Calculated properties

Compound  Space group  Case  Theory  Remark  Result
dissociation of adsorbed MoN(PF3) into adsorbed Mo(PF3) and N on Mo/N-terminated β-Mo2N(001)  -  -  harmonic transition-state theory on RPBE//rev-vdW-DF2  -  log10 of the backward rate constant in s⁻¹ (300 °C, per site at unit coverages) 4.1
SiH3Cl adsorbed on O-precovered (17.0 nm⁻²) Si-terminated Mo3Si(110)  -  1.35 nm² cell  rev-vdW-DF2  the surface itself rearranges; the layer rearranges into a lower form than its reference; it may split as it lands; the search may have missed a lower arrangement of the layer; may include a further rebuilding of the surface  net Bader charge on the adsorbate 0.06 e; work function change on adsorption -0.38 eV; highest harmonic wavenumber of the adsorbate 2221 cm-1
O2 adsorbed on bare GaSb(110)  -  coverage 0.63 per nm², intact  rev-vdW-DF2//r2SCAN+rVV10  the same calculation in r2SCAN+rVV10 missed its lab check; a bond of the surface opens  adsorption energy (negative if bound) -1.64 eV
amorphous In-Ga-Zn oxide (In:Ga:Zn = 1:2:1)  -  Zn atom (neighbours O at 1.94, 1.96 and 2.01 Å; H at 1.78 Å; nearest metal In at 2.86 Å; 1.78 Å from the defect) at an O vacancy with one H 3.4 Å away (charge 0; as H on metal; the missing O was bonded to 1 In, 2 Ga and 1 Zn; the metals nearest to the vacant site are In at 1.8 Å, Zn at 2.0 Å, Ga at 2.5 Å, Ga at 3.2 Å and Ga at 3.3 Å)  LAK on r2SCAN geometries  not checked against measurements; a learned potential made the glass; the isotropic part lacks core polarization; this form is never the stable one in HSE06  isotropic ⁶⁷Zn hyperfine coupling 14.5 MHz; principal ⁶⁷Zn hyperfine value (smallest in size) 6.3 MHz; principal ⁶⁷Zn hyperfine value (middle in size) 7.8 MHz; principal ⁶⁷Zn hyperfine value (largest in size) 29.6 MHz
baddeleyite-type hafnia  -  W replacing Hf complexed with an O vacancy, charge -2, spin 1, on the O site with 3 Hf at a mean 2.08 Å, about C1 symmetry, nucleus: Hf with 7 O at 2.05 to 2.26 Å, 3.73 Å from the atom with the most spin  r2SCAN on HSE06 geometries  the ground state is unsure  net spin on the atom (in its Voronoi cell) 0.011 electrons
aqueous species Pt(SO4)2(H2O)2²⁻  -  square planar, singlet, ligand bound by 2 sulfuryl O; ligand, in any protonation state: sulfate  B3LYP-D4/C-PCM with no outer waters  -  highest harmonic wavenumber 3749 cm-1
amorphous InGaO_x (In/Ga = 2/1)  -  Ga atom (bonded to 5 O; 3.75 Å from the defect) at interstitial H (charge -1; as H on metal; nearest metals Ga at 1.7 Å, In at 1.9 Å, In at 2.9 Å, In at 3.2 Å and Ga at 3.6 Å)  r²SCAN  not checked against measurements; a learned potential made the glass; usually not the lowest form at this charge; without the cell's charged background, about 0.2 eV higher per unit of positive charge; with the core hole its sign may differ  initial-state Ga 1s binding-energy shift (relative to its element's mean in the defect-free film) 0.08 eV; initial-state Ga 1s binding-energy shift (relative to the same atom without the defect) 0.03 eV
reaction SiH3Cl* → SiH3* + Cl* on Si-terminated TaSi2(10-12) precovered with 3.9 N(CH3)2 per nm²  -  1.53 nm² cell  optB88-vdW//rev-vdW-DF2  the same calculation in rev-vdW-DF2 missed its lab check on clean surfaces' barriers; a pose with a barely broken bond is lower; an adsorbed state may be short-lived; the layer rearranges into a higher form than its reference, and a lower one may exist  activation barrier from the adsorbed reactant 1.11 eV
unmodified nickel (111)  -  ordered monolayer of the phosphonic acid C12H27O3P (R-PO(OH)2 → RPO3H* + ½ H2, R = dodecyl), 3.21 molecules per nm², 1 per cell  rev-vdW-DF2  not checked against measurements; uncertain by about 0.2 μB  change in the ferromagnetic slab's spin moment on coating 0.3 μB per molecule
hydroxylated rutile SnO2(110) with 4.7 on-top OH and 4.7 bridging OH per square nanometre  -  reaction O-H* + In(acac)3 → O-In(acac)2* + Hacac (first ligand exchange), 1.29 nm² cell  rev-vdW-DF2//r2SCAN+rVV10  r2SCAN+rVV10 missed its lab check on barriers; sensitive to the slab's thickness; the saddle may be that of another motion  overall barrier (largest rise from any state to a later one, desorption included) 0.71 eV
amorphous InZnO_x (In/Zn = 1/2)  -  O atom (bonded to 1 In and 2 Zn; 2.87 Å from the defect) at an O vacancy holding one H (charge -1; as H on metal; the missing O was bonded to 2 In and 2 Zn; nearest metals In at 1.9 Å, Zn at 2.1 Å, Zn at 2.1 Å, In at 2.2 Å and Zn at 3.5 Å)  r²SCAN  such values missed their lab check; a learned potential made the glass; it may ionize in a larger cell; metals trap two of the electrons, and in HSE06 such forms are almost never as stable as charge +1  quadrupole coupling C_Q of ¹⁷O 4.53 MHz; field-gradient asymmetry η 0.50
gaseous GeCl3(OEt)  -  name: trichloro(ethoxy)germane  binary-encounter-Bethe (BEB) theory on G0W0 levels//ωB97X-D3(BJ)  not checked against measurements  total electron-impact ionization cross section at 100 eV 19.3 Å²; total electron-impact ionization cross section at 200 eV 15.2 Å²; total electron-impact ionization cross section at 500 eV 8.82 Å²; total electron-impact ionization cross section at 1000 eV 5.32 Å²
reaction H2* + O* → OH* + H* on Al/Ru-terminated RuAl(110)  -  -  harmonic transition-state theory on rev-vdW-DF2  this method missed its lab check on barriers; DFT didn't follow the whole path  log10 of the forward rate constant in s⁻¹ (200 °C, per site at unit coverages) -1.2; log10 of the forward rate constant in s⁻¹ (300 °C, per site at unit coverages) 1.3; log10 of the forward rate constant in s⁻¹ (400 °C, per site at unit coverages) 3.0; log10 of the backward rate constant in s⁻¹ (300 °C, per site at unit coverages) 2.8
SiO2(101) (α-cristobalite, 4.9 OCH3 nm⁻²)  -  C atom (in C2H5S; bonded to 2 H, C and S) of reacted EtSH (split into C3H8S (with CH3 from the slab, with no bond to the surface) and H (on O)), coverage 0.61 per nm²  r2SCAN on r2SCAN+rVV10 geometries  other products may be lower  Bader charge of C (ground state) -0.10 e; Bader charge of C (with the core hole, counting its charge) -1.08 e; adsorbate's gain of Bader electrons with the core hole (which overstates the charge transfer) 0.20
TaC (tantalum carbide)  Fm-3m  random distribution of Mo on the Ta sublattice, 12.0 per 100 lattice sites, or 24% of the Ta sites  PBEsol  -  root-mean-square displacement of the atoms from their lattice sites 0.06 Å; largest principal strain against the perfect crystal at equal volume (in any cell, uncertain by up to 2 points) 0.2 %
Mo(110), with half a layer of O in threefold hollows (2×1)  -  C atom (bonded to 3 H and N; one of 8 alike) of intact adsorbed Hf(NMe2)4, coverage 0.89 per nm²  r2SCAN ΔSCF on r2SCAN+rVV10 geometries  not checked against measurements; partly dissociated, with a bond stretched by over 18%; at best metastable, as a reacted form is lower; the hole is probably overscreened in this small cell; a charge-transfer final state, so the main line may lie higher  core-level C 1s binding-energy shift (relative to C bonded to 3 H and N in gaseous Hf(NMe2)4, a mean over 8 such atoms, after adding the adsorbate-free surface's work function) 0.37 eV; final-state (screening) part of the C 1s shift (relative to C bonded to 3 H and N in gaseous Hf(NMe2)4, a mean over 8 such atoms, after adding the adsorbate-free surface's work function) -1.05 eV
interstitial nickel impurity in amorphous hydrogenated silicon-rich nitride (SiN:H, 13% H)  -  charge +2, Fermi level at mid-gap, mean over cells' lowest sites  HSE06 on r2SCAN geometries  not checked against measurements; the glass is a bond-switching model; the glass settled further in some cells  solution energy (against a free Ni atom) -0.61 eV
gas-phase dissociative electron attachment e⁻ + PdCp(allyl) → Pd(allyl)⁻ (rearranged) + Cp  -  -  CCSD(T)//ωB97X-D3(BJ)  not checked against measurements  thermochemical threshold energy at 0 K 2.44 eV
SrTiO3 in the perovskite structure with 2 Ca and 2 Hf substituting for Sr and Ti, respectively, per 8 f.u.  -  one quasi-random cell, stress-free, space group P1  DD-PBE0 on r2SCAN+rVV10 geometries  not checked against measurements  calculated band gap 4.09 eV
Pd at the Cu/rock-salt TaN coincidence interface (Cu(111) ∥ TaN(111), Ta-terminated)  -  substituting on the most open Cu site, one solute atom per 0.72 nm², matched at 13:9 surface cells, rotated by 13.9°, TaN strained by -2.3% and -2.3%  r²SCAN  not checked against measurements; an idealized interface, with no sites tried inside the TaN; the partner has distorted  segregation energy from a substitutional site in bulk Cu (negative if bound) -0.03 eV
NbSi2 (niobium disilicide)  P6222  Ru interstitial migration  r²SCAN  -  Bader charge of Ru (at the transition state) -1.35 e; magnetic moment of Ru (at the transition state) 0 μB; relaxation volume (at the transition state) 19.9 Å³; shortest Ru-Si distance (at the transition state) 2.19 Å; shortest Ru-Nb distance (at the transition state) 2.49 Å
monoclinic zirconium dioxide  P21/c  Y replacing Zr complexed with an O vacancy, charge 0, spin 1/2, on the O site with 3 Zr at a mean 2.09 Å, about C1 symmetry, nucleus: O with 3 Zr at 2.11 to 2.30 Å and 1 Y at 2.29 Å, 4.52 Å from the atom with the most spin  r2SCAN on HSE06 geometries  in a test radical the isotropic part was over 25% off the all-electron value  isotropic ¹⁷O hyperfine coupling a -7.26 MHz; axial ¹⁷O hyperfine coupling b (A∥ = a + 2b) -3.37 MHz
amorphous phase of In-Ga-Zn-O with 1:4:1 cation stoichiometry  -  O atom (neighbours Ga at 1.89 Å (which has 5 O), Ga at 2.01 Å (6 O), In at 2.22 Å (5 O)), defect-free, quenched sample 2, 1 eV broadening, energy scale calibrated to ZnO's measured peak  r2SCAN with a full core hole  not checked against measurements; a learned potential made the glass  peak cross-section of the O K-edge absorption (1st of 3 peaks) 1.03 Mb; peak cross-section of the O K-edge absorption (2nd of 3 peaks) 0.84 Mb; peak cross-section of the O K-edge absorption (3rd of 3 peaks) 0.75 Mb
hydrogen interstitial (H_i) in a-In-Sn-Zn-O with In:Sn:Zn = 1:1:1  -  mean over samples, Fermi level at the conduction band minimum, against ½H2  HSE06 (relaxed in HSE06)  a learned potential made the glass; not checked against measurements  formation energy at the most stable site (charge +1) -1.44 eV; formation energy at the most stable site (charge -1, counting only the hydride at -1) 0.94 eV
MoC (molybdenum monocarbide)  P-6m2  Ca diffusion by exchange with a vacancy, on Mo's site, paired with a vacancy of Mo, rich limits set by the pure elements or spontaneous vacancies, ignoring other compounds  RPBE on r2SCAN geometries  the same calculation in r2SCAN missed its lab check; diffusion in real samples may be far faster  activation energy of diffusion with equilibrium vacancies (Mo-rich) 7.82 eV; activation energy of diffusion with equilibrium vacancies (C-rich) 7.46 eV
CuAu-I ordered InGaAs2  P-4m2  Si replacing In complexed with Zn replacing Ga, In and Ga in alternate (001) planes (the real alloy is mostly random), charge 0, C1 symmetry, local vibrational mode: the highest of 3  r²SCAN  -  isotope shift of the harmonic wavenumber (³⁰Si in place of ²⁸Si at the defect's Si) -10.2 cm-1
amorphous phase of In-Ga-Zn-O with 3:2:1 cation stoichiometry  -  O atom (bonded to 2 In and 1 Ga; to 2 In and 2 Ga without the defect; 3.08 Å from the defect) at an O vacancy holding one H (charge -1; as H on metal; the missing O was bonded to 1 In, 2 Ga and 1 Zn; nearest metals Ga at 1.8 Å, In at 1.9 Å, Ga at 2.3 Å, Zn at 2.3 Å and Ga at 3.5 Å)  HSE06 on r2SCAN geometries  such values missed their lab check; a learned potential made the glass; metals trap two of the electrons, and in HSE06 such forms are almost never as stable as charge +1  quadrupole coupling C_Q of ¹⁷O 1.73 MHz
bixbyite indium(III) oxide  -  Al replacing In complexed with Ga replacing In, charge +1, spin 1/2, on the In site with 6 O at a mean 2.18 Å and the In site with 6 O at a mean 2.19 Å, about C1 symmetry, nucleus: Al with 6 O at 1.91 to 2.05 Å, part of the defect, 1.96 Å from the atom with the most spin  DD-PBE0 on HSE06 geometries  the isotropic part lacks core polarization  isotropic ²⁷Al hyperfine coupling a -21.6 MHz; axial ²⁷Al hyperfine coupling b (A∥ = a + 2b) 1.02 MHz
HfO2 (polar orthorhombic, Pca2_1) co-doped with La on 12.5% and Si on 6.25% of cation sites, with charge-compensating vacancies on 3.12% of the O sublattice  -  stress-free, one quasi-random Hf26La4Si2O62 cell  HSE06  not checked against measurements  Hill bulk modulus 180 GPa; Hill shear modulus 71 GPa
HfZrO4 (HZO)  Pc  N replacing O, on the O site with 2 Hf + 2 Zr neighbours at a mean 2.19 Å, net spin 1 μB at charge +6 and 0 μB at charge +5  HSE06  it has rearranged away from the named sites; one charge is never the lowest (negative U); an unsure charge correction; a lower structure may be missing  mass-weighted displacement ΔQ between the charge states (+6/+5) 3.50 amu^½ Å; largest displacement of an atom between the charge states (+6/+5) 0.17 Å
cuprite copper(I) oxide  -  Zn replacing Cu complexed with Zn replacing Cu, charge 0, atom: O with 3 Cu at 1.82 to 1.89 Å and 1 Zn at 1.96 Å, 2.0 Å from the defect  r2SCAN ΔSCF  such values missed their lab check; less sure, as charge may have moved towards the hole  core-level O 1s binding-energy shift (relative to the perfect crystal) -0.47 eV; final-state (screening) part of the O 1s shift (relative to the perfect crystal) -0.16 eV
Mn_i (intralayer) in free-standing monolayer 2H-MoTe2  -  -  HSE06  the spin is unsure; such sites, shapes and spins missed their lab check  net spin moment (charge -1) 4 μB